Calculated properties

clean m-HfO2(-111), surface Hf atom (bonded to 5 O, and to O of the adsorbate; 1.0 Å below the adsorbate-free surface's top heavy atom) beside intact adsorbed acetone, surface coverage 0.76 nm⁻² | r²SCAN on r²SCAN+rVV10 geometries (remark: a bond of the surface opens) | net Bader charge of the hafnium atom in the ground state 2.62 e | q_Bader(Hf) with the core hole (hole charge included) 2.76 e